{"compound": "CdHgZn2Te4", "space_group": "Pm", "system": "Pm ordering, 46% unlike pairs", "method": "HSE06 hybrid DFT", "theoretical band gap [eV]": 1.3}
{"compound": "GaBSi4As2", "space_group": "I-4", "system": "with the lattice vectors of GaBSi4P2", "method": "HSE06 hybrid DFT", "theoretical band gap [eV]": 0.5}
{"compound": "NbPtAg3Pd", "space_group": "C2/m", "method": "r2SCAN meta-GGA", "theoretical band gap [eV]": 0.0}
{"compound": "CuNbO3", "space_group": "C2/m", "system": "+3% [100] uniaxial strain", "method": "DD-r²SCANH", "theoretical band gap [eV]": 2.5, "experimental value": "unstrained CuNbO3 (monoclinic, C2/m): band gap = 2.0 eV"}
{"compound": "SmNiRuGe2", "space_group": "I-4m2", "method": "HSE06 hybrid DFT", "theoretical band gap [eV]": 0.0}
{"compound": "Ag2SiSe2S", "space_group": "Cmc2_1", "method": "PBEsol+D3(BJ)", "theoretical band gap [eV]": 0.6}
{"compound": "Fe5CoPd2Ni2", "space_group": "P4/mmm", "system": "+2% biaxial strain parallel to (001)", "method": "HSE06 hybrid DFT", "remark": "doubtful: it relaxed to a cell whose proportions differ from the given one's by over 8%", "theoretical band gap [eV]": 0.0}
{"compound": "LiSc2BiO6", "space_group": "R3", "system": "-2.25% (0001) biaxial strain, out-of-plane dimension fixed", "method": "HISS", "theoretical band gap [eV]": 4.9}
{"compound": "calcium hydride", "space_group": "Fm-3m", "system": "initial structure: Pbcn", "method": "r2SCAN meta-GGA", "theoretical band gap [eV]": 0.6}
{"compound": "CaLaY2Te4", "space_group": "Imma", "system": "Imma ordering, 62% unlike pairs", "method": "HSE06 hybrid DFT", "theoretical band gap [eV]": 0.0}
{"compound": "Au9InSn2", "space_group": "P-6m2", "system": "-1.5% biaxial strain in the (0001) plane", "method": "DFT (PBEsol)", "theoretical band gap [eV]": 0.0}
{"compound": "C6H8Cl2N2Pd", "space_group": "P2/c", "system": "+2% biaxial strain parallel to (010)", "method": "HSE06 hybrid DFT", "theoretical band gap [eV]": 3.0}